Calculated properties

Calculations on a C vacancy near the interface of SiO2 on 4H-SiC(1-100) (4H-SiC region, 5.6 Å from interface no. 1, 4 Si in the site's first coordination shell) with HISS (remark: one site in one model; shallow levels aren't counted) yield a lowest-formation-energy charge state with the Fermi level at the valence band edge of 4H-SiC of 2 e and an equilibrium charge state at EF = EC in 4H-SiC of -4 e.